Calculated properties

Crystal; Symmetry; Functional; Calculated bandgap energy [eV]
LiBa3NbO6; R-3c; hybrid DFT (HSE06); 4.57